Relaxed structures from a DFT study of interstitial K near the interface of Si4O5N2 on Si(001)

They can include metastable forms and reference structures, such as a clean host or a free molecule. Learned potentials proposed many of the starting structures, and made any amorphous part.

A periodic cell (H6N22O54Si154), relaxed in r2SCAN:
236
Lattice="11.5491 0 0 0 11.5491 0 -0.5436 -0.5228 28.8671" pbc="T T T"
Si 2.254 2.385 0.241
O 10.923 7.218 0.186
O 3.443 11.03 0.271
O 0.354 11.39 0.254
Si 10.263 11.435 0.491
Si 9.331 3.818 0.595
O 5.032 5.967 0.601
Si 5.063 11.155 0.617
Si 4.518 7.503 0.693
Si 5.19 3.193 0.792
Si 1.938 11.526 0.786
Si 9.481 7.432 1.015
Si 2.221 7.533 1.117
Si 9.532 1.805 1.843
O 5.532 8.02 1.868
Si 9.556 9.591 1.947
Si 5.351 5.178 2.045
Si 5.46 1.424 2.156
Si 9.339 5.524 2.261
Si 1.812 9.608 2.291
Si 5.591 9.618 2.296
Si 1.755 3.053 2.355
Si 1.712 5.536 2.443
Si 7.551 1.745 3.295
Si 11.362 2.065 3.372
Si 7.318 5.613 3.407
Si 7.643 9.658 3.412
Si 3.59 1.952 3.527
Si 11.361 9.592 3.486
Si 11.262 5.71 3.625
Si 3.678 5.687 3.67
Si 3.675 9.69 3.678
Si 11.389 0.054 4.736
Si 7.483 7.63 4.718
Si 7.569 -0.035 4.825
Si 7.468 3.688 4.761
Si 3.572 0.065 4.947
Si 3.702 7.683 4.916
Si 11.308 7.686 4.88
Si 3.721 3.779 5.007
Si 11.3 3.802 4.962
Si 1.658 -0.025 6.24
Si 5.598 -0.015 6.167
Si 9.485 -0.004 6.167
Si 9.35 3.767 6.237
Si 1.721 7.631 6.207
Si 9.367 7.639 6.185
Si 5.64 7.666 6.214
Si 5.656 3.738 6.283
Si 1.723 3.758 6.269
Si 1.696 9.569 7.543
Si 5.591 9.603 7.545
Si 9.422 9.593 7.523
Si 1.711 1.849 7.629
Si 5.617 1.819 7.618
Si 9.426 1.849 7.606
Si 1.732 5.713 7.591
Si 5.636 5.721 7.572
Si 9.4 5.719 7.572
Si 3.667 1.813 8.937
Si 3.685 5.703 8.928
Si 11.343 5.7 8.941
Si 3.634 9.573 8.878
Si 7.512 9.607 8.914
Si 11.342 9.561 8.909
Si 7.517 1.809 8.978
Si 11.351 1.838 8.975
Si 7.515 5.719 8.973
Si -0.185 -0.1 10.33
Si 3.65 -0.106 10.302
Si 3.676 3.741 10.269
Si -0.182 3.758 10.304
Si 7.507 3.752 10.283
Si -0.183 7.657 10.276
Si 3.649 7.667 10.258
Si 7.514 7.679 10.278
Si 7.509 -0.09 10.365
Si 1.764 3.71 11.645
Si 5.587 3.743 11.641
Si 9.426 3.701 11.623
Si 5.571 7.724 11.614
Si 9.45 7.671 11.626
Si 1.755 -0.122 11.701
Si 5.548 -0.107 11.689
Si 9.451 -0.102 11.705
Si 1.739 7.615 11.657
Si 9.471 5.674 12.841
Si 5.53 5.755 12.853
Si 5.554 1.813 13.031
Si 1.752 5.64 12.967
Si 1.743 1.803 13.068
Si 9.439 1.816 13.064
Si 1.799 9.505 13.088
Si 9.446 9.539 13.085
Si 5.605 9.569 13.127
Si 7.509 5.82 14.049
Si -0.22 5.481 14.247
Si 3.69 5.716 14.319
Si -0.186 1.743 14.445
Si 7.477 1.762 14.387
Si -0.155 9.449 14.402
Si 3.668 1.848 14.451
Si 3.705 9.487 14.539
Si 7.553 9.652 14.521
Si 7.328 3.897 15.286
Si -0.126 7.396 15.536
Si 7.528 7.58 15.61
Si -0.189 -0.213 15.807
Si 3.728 -0.077 15.82
Si -0.26 3.647 15.829
Si 3.613 3.843 15.753
Si 3.732 7.504 15.895
Si 7.623 0.006 16.049
Si 9.075 3.88 16.739
Si 5.628 4.464 16.81
Si 9.49 7.102 16.785
Si 1.679 6.904 16.941
Si 1.74 0.18 17.032
Si 5.782 6.815 16.966
H 1.722 1.678 17.065
Si 1.702 4.397 17.068
Si 5.586 -0.045 17.294
N 9.301 5.442 17.413
Si 9.676 -0.043 17.474
O 8.318 2.767 17.759
O 1.354 7.856 18.248
O 5.384 10.107 18.203
N 5.659 1.349 18.396
O 6.058 3.954 18.351
N 9.785 7.637 18.427
O 10.253 1.11 18.521
O 1.982 3.713 18.543
O 6.293 6.961 18.525
O 9.455 10.233 18.463
Si 6.918 2.593 18.588
Si 9.725 6.006 18.951
Si 1.852 -0.066 19.366
Si 9.385 8.935 19.43
O 11.159 5.445 19.46
Si 4.442 9.928 19.542
N 3.573 -0.114 19.588
O 3.423 8.66 19.55
Si 1.815 8.371 19.704
Si 4.554 1.312 19.754
N 1.059 1.481 19.946
Si 7.156 7.029 19.901
Si 10.882 1.317 20.02
Si 1.938 3.03 20.018
N 7.806 8.635 20.03
O 7.432 2.273 20.08
N 8.512 5.896 20.129
N 1.202 9.986 20.088
N 3.502 2.51 20.544
O 1.377 7.092 20.693
O 7.577 -0.347 20.827
Si 0.47 5.686 20.824
O 10.371 9.027 20.768
O 5.415 9.684 20.811
O 10.617 -0.004 20.907
O 10.15 2.503 20.853
O 1.352 4.281 20.972
H 6.166 6.789 20.951
Si 7.017 9.705 21.089
Si 7.064 1.15 21.214
Si -0.105 10.191 21.196
N 5.383 1.126 21.299
Si 9.045 5.609 21.735
H 2.896 0.5 22.041
Si 3.897 1.57 22.029
N 10.78 5.828 22.043
Si 9.274 2.633 22.236
O 8.656 4.122 22.238
O 8.002 1.632 22.436
O 8.128 6.655 22.561
O 7.306 9.217 22.622
O 0.489 10.351 22.706
Si 7.247 7.757 23.331
O 5.664 7.348 23.381
O 10.235 2.329 23.489
O 4.009 1.964 23.602
Si 10.988 6.098 23.739
H 1.264 4.647 23.778
O 10.824 7.683 24.085
Si 1.013 10.835 24.19
O 2.546 -0.163 24.31
H 7.083 4.324 24.348
N 0.88 5.39 24.348
O 3.244 8.002 24.338
O 9.669 5.471 24.469
O 0.111 0.524 24.719
Si 4.725 7.428 24.697
Si 3.616 0.944 24.846
Si 10.478 1.611 24.914
N 7.861 7.679 24.931
N 0.9 9.414 25.143
N 7.128 4.888 25.185
Si 8.409 6.014 25.334
O 4.937 0.194 25.406
O 4.614 5.945 25.382
Si 10.935 8.669 25.374
O 9.194 0.829 25.515
Si 2.221 8.424 25.549
O 9.824 9.831 25.5
N 5.396 8.524 25.84
O 10.811 2.812 25.93
O 3.018 1.884 26.005
Si 1.385 5.464 26.006
Si 7.077 8.76 26.038
N 7.287 10.478 25.99
Si 5.75 5.078 26.184
O 1.85 6.999 26.245
Si 8.903 10.957 26.228
O 2.517 4.379 26.421
Si 5.965 -0.145 26.635
O 2.993 9.331 26.63
O 10.925 7.787 26.727
N 5.121 3.598 26.798
Si 3.438 3.148 26.953
N 8.895 6.064 26.965
N 0.062 5.133 27.073
Si 4.473 9.033 27.181
O 6.504 1.238 27.296
Si -0.355 3.471 27.351
O 6.306 5.965 27.444
Si 10.492 6.394 27.456
O 7.485 8.315 27.552
O 9.167 11.043 27.832
O 0.751 2.435 27.917
Si 6.132 2.703 27.934
N 5.176 10.459 27.864
Si 7.649 6.73 27.958
O 4.341 7.843 28.255
O 7.523 3.397 28.414
O 10.06 3.503 28.487
N 3.231 2.57 28.597
H 1.193 7.116 28.599

A periodic cell (H12KN44O108Si308, charge +1), relaxed in HSE06:
473
Lattice="11.5491 11.5491 0 -11.5491 11.5491 0 -0.5436 -0.5228 28.8671" pbc="T T T"
O -0.57 7.203 0.126
O -0.676 18.808 0.149
O -8.241 11.331 0.336
O -11.151 11.365 0.326
O 0.402 11.352 0.341
O 3.296 11.296 0.371
Si -1.241 11.405 0.531
Si 10.306 11.417 0.522
Si -2.249 3.811 0.577
Si -6.599 11.258 0.622
Si -2.268 15.358 0.553
O 5.143 17.584 0.616
Si 2.196 3.581 0.654
Si -6.983 7.543 0.674
Si 4.936 11.27 0.664
Si 2.192 15.127 0.676
O 5.296 6.201 0.804
Si 5.175 14.85 0.844
Si -6.384 14.89 0.79
Si -2.01 7.419 0.972
Si 4.732 7.712 1.009
Si -2.108 18.97 1.001
Si 2.268 19.147 1.045
Si -9.696 11.364 1.134
Si 2.369 7.677 1.228
Si 1.842 11.381 1.166
Si -1.989 13.33 1.827
Si 9.571 13.331 1.839
O -6.002 8.085 1.854
Si -1.967 9.552 1.962
Si 9.564 9.569 1.965
Si 1.832 5.543 2.07
Si -6.074 13.049 2.104
Si -6.037 16.769 2.139
Si 5.471 16.799 2.057
Si 1.801 17.086 2.052
Si -2.148 5.507 2.221
O 5.711 8.188 2.174
Si 5.48 13.033 2.167
Si -9.689 13.396 2.242
Si -2.168 17.039 2.225
Si -6.007 9.674 2.298
Si 1.844 13.406 2.263
Si 1.827 20.989 2.401
Si 1.812 9.515 2.505
Si 5.592 9.834 2.453
Si -3.973 13.284 3.261
Si 7.592 13.288 3.286
Si -0.179 1.873 3.422
Si -4.14 5.614 3.418
Si -0.135 5.569 3.444
Si -3.917 9.645 3.385
Si -0.197 13.422 3.429
Si -0.147 17.109 3.438
Si 7.7 9.724 3.474
Si -4.113 17.141 3.485
Si 3.656 17.126 3.529
Si -0.203 21.007 3.527
Si 3.667 5.558 3.568
Si -0.234 9.471 3.572
Si -7.835 13.29 3.639
Si 3.697 13.296 3.667
Si -7.848 9.58 3.754
Si 3.697 9.641 3.837
Si -4.039 7.614 4.711
Si 7.523 7.636 4.731
Si 7.509 15.217 4.748
Si -0.187 7.501 4.839
Si -3.964 11.487 4.809
Si -0.194 11.474 4.815
Si 11.376 11.459 4.791
Si -4.031 15.185 4.777
Si -0.189 19.051 4.823
Si -0.157 3.712 4.874
Si 3.716 7.543 4.904
Si 7.626 11.544 4.885
Si -0.167 15.261 4.878
Si 3.707 15.258 4.941
Si 3.706 19.077 4.889
Si -7.837 15.23 4.957
Si -7.894 11.463 5.06
Si 3.645 11.512 5.134
Si -2.123 3.715 6.175
Si -2.139 7.539 6.152
Si 1.745 7.547 6.205
Si -5.898 7.565 6.192
Si 5.662 7.571 6.205
Si -5.879 11.433 6.225
Si -2.083 11.463 6.207
Si 9.517 11.479 6.236
Si -5.889 15.224 6.245
Si 5.656 15.237 6.23
Si -2.119 15.251 6.194
Si -2.126 19.095 6.16
Si 1.741 19.091 6.195
Si 1.752 3.689 6.259
Si -9.87 11.446 6.258
Si 1.654 11.461 6.293
Si 5.681 11.454 6.26
Si 1.751 15.245 6.253
Si -2.102 9.491 7.515
Si 9.459 9.496 7.526
Si 1.716 21.034 7.538
Si -2.073 1.823 7.603
Si 1.729 1.785 7.627
Si -5.893 5.64 7.563
Si -2.123 5.639 7.555
Si 1.755 5.639 7.592
Si -5.923 9.491 7.556
Si 1.713 9.489 7.551
Si 5.629 9.498 7.57
Si -5.913 13.315 7.609
Si -2.091 13.349 7.597
Si 5.641 13.341 7.621
Si 1.72 13.354 7.642
Si -5.89 17.187 7.567
Si -2.121 17.189 7.557
Si 1.75 17.19 7.59
Si -0.187 5.645 8.935
Si 3.707 5.643 8.926
Si -7.894 9.505 8.871
Si -4.005 9.5 8.915
Si -0.191 9.498 8.91
Si 3.655 9.508 8.878
Si 7.551 9.503 8.921
Si -7.863 13.307 8.928
Si 3.685 13.316 8.933
Si -0.188 17.192 8.938
Si 3.704 17.192 8.922
Si -0.179 21.049 8.913
Si -0.169 1.797 8.983
Si -4.009 5.641 8.958
Si -4.009 13.316 8.96
Si -0.185 13.341 8.982
Si 7.551 13.325 8.962
Si -4.007 17.19 8.961
Si -0.169 -0.15 10.322
Si -4.019 3.697 10.287
Si -0.162 3.714 10.308
Si -7.885 7.607 10.255
Si -4.013 7.594 10.284
Si -0.171 7.6 10.277
Si 3.665 7.608 10.259
Si 7.538 7.594 10.287
Si -7.886 11.387 10.287
Si -4.02 11.395 10.328
Si -0.17 11.396 10.322
Si 3.665 11.391 10.29
Si 7.532 11.401 10.329
Si -7.858 15.233 10.264
Si -4.023 15.241 10.284
Si 3.689 15.238 10.268
Si -0.173 15.259 10.307
Si -0.168 19.149 10.277
Si -2.103 3.656 11.621
Si 1.782 3.672 11.641
Si -2.083 7.619 11.63
Si -5.963 7.671 11.606
Si 5.587 7.671 11.61
Si -5.947 15.241 11.63
Si -2.11 15.204 11.623
Si 1.775 15.215 11.638
Si 5.603 15.241 11.63
Si -2.081 19.167 11.631
Si 1.751 7.571 11.655
Si -9.781 11.387 11.689
Si -5.982 11.396 11.662
Si -2.089 11.402 11.687
Si 1.769 11.385 11.69
Si 5.57 11.396 11.664
Si 9.462 11.403 11.689
Si 1.752 19.118 11.653
Si -2.062 5.626 12.838
Si -6.009 5.704 12.838
Si 5.54 5.703 12.84
Si -2.065 17.174 12.84
Si 1.762 5.6 12.963
Si -5.983 13.315 13.014
Si 5.565 13.314 13.014
Si 1.758 17.145 12.957
Si -2.102 1.771 13.055
Si 1.75 1.765 13.058
Si -9.746 9.469 13.077
Si -5.933 9.533 13.107
Si -2.099 9.504 13.077
Si 1.806 9.47 13.081
Si 5.618 9.531 13.112
Si 9.449 9.502 13.078
Si -2.102 13.319 13.055
Si 1.75 13.311 13.059
Si -4.032 5.781 14.026
Si -4.033 17.331 14.03
Si -0.209 5.448 14.242
Si -0.21 16.992 14.241
Si 3.701 5.68 14.302
Si 3.696 17.225 14.294
Si -0.182 1.717 14.435
Si -0.15 9.428 14.396
Si -4.066 13.28 14.375
Si -0.181 13.262 14.436
Si 7.48 13.277 14.373
Si -7.873 13.369 14.43
Si 3.676 13.365 14.432
Si -0.151 20.971 14.395
Si -7.838 9.465 14.518
Si 3.715 9.463 14.524
Si -3.995 9.636 14.508
Si 7.556 9.629 14.514
Si -4.23 3.864 15.266
Si -4.223 15.416 15.273
Si -0.124 7.371 15.521
Si -0.126 18.913 15.522
Si 7.527 7.545 15.58
Si -4.025 7.553 15.566
Si 3.606 3.815 15.735
Si 3.604 15.363 15.732
Si -0.271 3.623 15.824
Si -7.817 7.473 15.85
Si -11.739 11.319 15.799
Si -0.188 11.32 15.806
Si -7.819 11.455 15.805
Si 3.731 11.452 15.812
Si -0.267 15.167 15.824
Si 3.743 7.473 15.864
Si -3.933 11.544 16.052
Si 7.612 11.54 16.052
Si -2.496 3.864 16.728
Si -2.488 15.405 16.736
Si -2.073 7.09 16.751
Si -5.93 15.995 16.784
Si 5.615 15.999 16.778
Si -2.068 18.618 16.759
Si -5.777 6.802 16.916
Si 5.783 6.794 16.941
Si 1.692 6.878 16.909
Si 1.69 18.42 16.908
Si 1.697 4.376 17.049
Si -9.807 11.744 17.005
Si 1.744 11.741 17.015
H -9.827 13.243 17.002
H 1.725 13.24 17.011
Si 1.699 15.92 17.051
Si -5.98 11.518 17.302
Si 5.569 11.51 17.312
N -2.283 5.437 17.38
N -2.263 16.969 17.408
Si -1.876 11.512 17.472
Si 9.668 11.506 17.461
O -3.261 2.765 17.761
O -3.257 14.299 17.757
O 1.389 7.843 18.211
O -6.195 10.125 18.201
O 5.353 10.117 18.215
O 1.387 19.377 18.214
O -5.511 15.5 18.328
O 6.027 15.5 18.323
N -1.809 7.636 18.396
O -2.092 10.233 18.446
O 9.456 10.223 18.432
N -5.914 12.902 18.417
N 5.637 12.896 18.423
N -1.797 19.175 18.395
O -1.324 1.1 18.53
O 1.975 3.714 18.535
O -5.29 7.005 18.473
O 6.288 6.965 18.5
O -1.314 12.653 18.543
O 1.979 15.258 18.536
Si -4.655 14.146 18.591
Si 6.889 14.151 18.591
Si -1.887 6.01 18.917
Si -1.854 17.555 18.939
Si -9.713 11.499 19.337
O -0.453 5.442 19.418
Si -2.178 8.939 19.408
Si 1.84 11.498 19.35
Si -2.175 20.48 19.396
Si -7.129 9.952 19.539
O -0.423 17 19.455
O -8.133 8.675 19.55
O 3.412 8.666 19.575
Si 4.421 9.94 19.557
N 3.553 11.444 19.614
N -7.999 11.455 19.598
Si 1.804 8.371 19.671
Si 1.813 19.92 19.666
Si -7.023 12.88 19.777
Si 4.531 12.869 19.786
N 1.033 1.485 19.929
Si -4.444 7.078 19.852
N 1.043 13.037 19.941
Si -4.41 18.607 19.878
Si -0.689 1.303 20.026
Si 1.9 3.04 20.009
N -3.763 8.67 20.009
N 7.794 8.662 20.006
N -10.364 9.986 20.024
N 1.184 9.987 20.039
Si -0.68 12.86 20.04
Si 1.919 14.589 20.015
N -3.119 5.917 20.079
O -4.152 13.856 20.092
O 7.391 13.861 20.094
N -3.061 17.474 20.127
N -8.09 14.075 20.566
N 3.475 14.069 20.567
O 1.328 7.097 20.652
O -1.183 9.03 20.741
O 1.36 18.654 20.665
O -1.179 20.562 20.724
Si 0.405 5.705 20.771
O -6.151 9.719 20.802
O 5.409 9.7 20.815
O -4.002 11.245 20.837
O 7.547 11.243 20.806
Si 0.449 17.256 20.802
O -1.41 2.47 20.897
O 1.275 4.293 20.943
H 6.148 6.831 20.934
H -5.445 6.855 20.899
O -0.922 11.538 20.929
O 10.62 11.526 20.908
O -1.406 14.027 20.908
O 1.326 15.85 20.955
Si -4.551 9.742 21.069
Si 7.012 9.739 21.062
Si -0.096 10.179 21.172
Si -4.517 12.738 21.228
Si 7.033 12.73 21.22
Si -0.101 21.717 21.15
N -6.198 12.72 21.326
N 5.356 12.705 21.335
Si -2.598 5.634 21.678
Si -2.522 17.192 21.726
N -0.872 5.9 21.951
N -0.789 17.425 22.023
H -8.672 12.057 22.057
H 2.887 12.068 22.086
Si -7.692 13.146 22.053
Si 3.869 13.155 22.065
Si -2.313 2.655 22.25
O -2.935 4.139 22.187
O -2.895 15.703 22.232
Si -2.298 14.206 22.27
O 7.976 13.195 22.446
O -3.515 6.666 22.527
O -3.581 13.222 22.453
O -4.273 9.246 22.599
O 7.329 9.266 22.596
O -11.019 10.293 22.648
O -3.44 18.232 22.57
O 0.553 10.319 22.67
Si -4.366 7.791 23.3
Si 7.25 7.819 23.313
O -5.949 7.404 23.374
O 5.659 7.447 23.378
O -1.401 2.428 23.562
H 0.906 4.444 23.57
Si -0.665 6.143 23.631
O -7.615 13.529 23.644
O 3.947 13.58 23.641
O -1.392 13.949 23.576
H 1.35 16.387 23.702
Si -0.583 17.713 23.711
N 0.736 5.279 24.113
O -0.707 7.704 24.082
Si -10.556 10.823 24.128
O -0.778 19.293 24.062
Si 1.028 10.851 24.153
H -4.504 4.359 24.349
O 3.27 8.104 24.324
O -9.037 11.39 24.312
H -4.409 15.902 24.258
N 0.857 17.015 24.32
O -1.961 5.531 24.394
O -8.342 8.052 24.367
O 2.525 11.461 24.378
O -1.887 17.08 24.459
O 0.045 0.504 24.565
O 0.058 12.049 24.615
Si -6.856 7.49 24.709
Si 4.735 7.514 24.691
Si -1.074 1.607 24.911
N -3.744 7.728 24.899
Si -7.95 12.461 24.863
Si 3.587 12.582 24.91
Si -1.05 13.169 24.943
N -3.728 19.285 24.93
N 0.922 9.444 25.135
N -4.417 16.47 25.092
N 0.861 20.998 25.135
N -4.453 4.93 25.179
O 4.609 6.001 25.341
Si -3.192 6.077 25.292
Si -3.158 17.625 25.296
O -6.944 6.016 25.412
Si -0.606 8.711 25.359
O -6.607 11.712 25.356
O 4.91 11.793 25.417
Si -0.663 20.274 25.35
Si 2.187 8.382 25.507
O -1.736 9.85 25.486
O 9.766 9.878 25.471
Si -9.37 8.47 25.569
O -2.315 12.413 25.616
O 9.2 12.422 25.584
Si 1.226 5.337 25.73
N -6.18 8.606 25.832
O 1.737 6.869 25.933
N 5.364 8.562 25.903
O -0.525 2.684 25.977
Si -4.497 8.806 26.031
N -4.259 10.523 26.038
O -0.522 14.272 25.988
Si 1.334 17.078 25.977
O 2.376 4.231 26.135
Si 7.054 8.803 26.066
N 7.252 10.523 26.07
O -8.486 13.3 26.147
O 3.051 13.489 26.137
Si -5.783 16.628 26.072
Si -5.811 5.13 26.194
Si -2.628 10.97 26.271
Si 8.887 10.99 26.269
O 1.798 18.601 26.258
O 2.462 15.996 26.397
Si -5.62 11.427 26.631
O -0.577 7.853 26.724
O -8.602 9.358 26.666
Si 5.901 11.451 26.668
N -6.494 15.193 26.72
O -0.691 19.411 26.708
O 2.924 8.982 26.812
N 5.094 15.214 26.819
N 0.001 5.159 26.929
N -2.652 6.155 26.902
Si -8.181 14.696 26.898
N -2.707 17.657 26.93
Si 3.399 14.828 27.023
N -0.02 16.766 27.001
Si -7.106 9.089 27.182
Si -0.422 3.535 27.336
Si 4.468 9.042 27.278
O -5.12 12.838 27.258
O 6.451 12.826 27.322
Si -0.408 15.126 27.348
O -5.218 6.005 27.44
Si -1.056 6.45 27.385
O -5.283 17.512 27.36
Si -1.117 18.016 27.418
O -4.081 8.355 27.54
O 7.443 8.322 27.569
K 3.288 5.933 27.679
Si -3.88 6.779 27.934
N -6.459 10.531 27.875
N 5.031 10.545 27.89
O -2.315 10.984 27.864
O 9.223 11.015 27.857
Si -5.502 14.286 27.895
Si -3.951 18.278 27.937
Si 6.059 14.284 27.953
O 0.689 2.804 28.238
O -7.176 7.89 28.241
O 0.695 14.381 28.248
O -1.698 3.552 28.283
O -1.701 15.101 28.283
O -4.136 3.403 28.522
O 4.56 7.983 28.505
O -4.15 14.95 28.472
H 1.18 18.852 28.565
H 1.405 7.364 28.683
N 3.177 14.54 28.739
N -8.381 14.642 28.654
